Formula  Symmetry  Case  Theory  Remark  Result
amorphous Ga-Zn oxide (Ga:Zn = 1:2)  -  Zn atom (neighbours O at 1.89, 1.90, 2.06, 2.22 and 2.39 Å; nearest metal Ga at 2.75 Å; 2.97 Å from the defect) at interstitial H (charge 0; as H on metal; nearest metals Zn at 1.7 Å, Zn at 1.9 Å, Zn at 2.9 Å, Zn at 3.0 Å and Ga at 3.1 Å)  LAK on r²SCAN geometries  a learned potential made the glass; the isotropic part lacks core polarization; this form is never the stable one in HSE06  isotropic ⁶⁷Zn hyperfine coupling -10.9 MHz; principal ⁶⁷Zn hyperfine value (smallest in size) -9.8 MHz; principal ⁶⁷Zn hyperfine value (middle in size) -10.5 MHz; principal ⁶⁷Zn hyperfine value (largest in size) -12.6 MHz
bare W(110)  -  ordered monolayer of the thiol C11H24S (R-SH → RS* + ½ H2, R = undecyl), 3.54 molecules per nm², 1 per cell  rev-vdW-DF2  this kind of calculation missed its lab check  monolayer thickness (from the uncoated surface's top atom to the molecules', not counting H) 11.4 Å
C + Pt system (two neutral atoms in free space)  -  lowest electronic state found, relative to the separated-atom limit  scalar-relativistic Hartree-Fock  not checked against measurements; lacks spin-orbit coupling, which matters here  interaction energy (1.4 Å apart) 0.887 eV; interaction energy (1.5 Å apart) -0.863 eV
hydroxylated monoclinic HfO2(-111), with 2.3 terminal OH and 2.3 bridging OH per nm²  -  C atom (in C3H8HfN; bonded to 3 H and N) of the adsorbed product of the step O-H* + (O)2Hf(NEtMe)2* → (O)3Hf(NEtMe)* + HNEtMe (earlier: Hf(NEtMe)4 binds at O-H and loses NEtMe as HNEtMe, then the grafted group loses NEtMe as HNEtMe to another O-H), coverage 0.76 per nm²  r²SCAN on r²SCAN+rVV10 geometries  the product may have lower forms  Bader charge of C (ground state) 0.39 e; Bader charge of C (with the core hole, counting its charge) -0.73 e; adsorbate's gain of Bader electrons with the core hole (which overstates the charge transfer) 0.17
Heusler Cu2HfAl  Fm-3m  r2SCAN structure  r²SCAN + Boltzmann transport with a constant mean free path  this method missed its lab check  ordinary weak-field Hall coefficient at 295 K (negative if electron-like) -2.24 ×10⁻¹⁰ m³/C
direct dissociation of CH* to adsorbed C and adsorbed H over Mo(110)  -  -  r²SCAN+rVV10//rev-vdW-DF2  not checked against measurements  reaction energy (each species adsorbed separately) -0.03 eV
a-In–Ga–Zn–O with cation ratio In:Ga:Zn = 2:1:2  -  O atom (bonded to 1 In, 1 Ga and 1 Zn at 1.93 to 2.08 Å), defect-free quenched configuration #3  LAK on r²SCAN geometries  such values missed their lab check; a learned potential made the glass  quadrupole coupling C_Q of ¹⁷O 3.23 MHz
dissociative attachment of a free electron to AlFCl2 (gas phase, products AlFCl⁻ and Cl)  -  -  CCSD(T)//ωB97X-D3(BJ)  not checked against measurements  thermochemical threshold energy at 0 K 2.78 eV
amorphous hydrogenated silicon with 10 at.% hydrogen content (simulated as H12Si108)  -  reaction Si-Si + NH3 → Si-NH2 + H-Si of one molecule with one Si-Si bond, lowest value found among bonds of this type  r²SCAN+rVV10  barely checked against measurements; a learned potential made the glass; some cells of the glass have a lower form; probably about 0.2 eV too low, to judge by coupled cluster on molecules; the energy may include a settling of the glass  transition-state energy (relative to the free gas and the empty glass) 0.27 eV
a-In–Ga–Zn–O with cation ratio In:Ga:Zn = 1:3:6  -  O atom (bonded to 2 Ga and 1 Zn; 2.92 Å from the defect) at interstitial H (charge +1; as a hydroxyl; nearest metals Ga at 2.4 Å, Zn at 2.4 Å, Ga at 2.6 Å, In at 2.9 Å and Ga at 3.1 Å)  LAK on r²SCAN geometries  such values missed their lab check; a learned potential made the glass  quadrupole coupling C_Q of ¹⁷O 4.34 MHz
Ru3Sn7  Im-3m  structure optimized with r2SCAN  LAK  -  ballistic conductance per area (across the (001) plane) 0.291 ×10¹⁵ S/m²; ballistic conductance per area (across the (110) plane) 0.286 ×10¹⁵ S/m²; ballistic conductance per area (across the (111) plane) 0.289 ×10¹⁵ S/m²
otherwise clean Si0.25Ge0.75(001)-2×1  -  reaction Cl* + H* → HCl(g) (recombinative desorption) at the two atoms of one dimer (Si-Cl and Si-H), 2.51 nm² cell  HSE06-D3(BJ)//r²SCAN+rVV10  not checked against measurements; one random arrangement of the alloy  reaction energy (to the separated products) 2.79 eV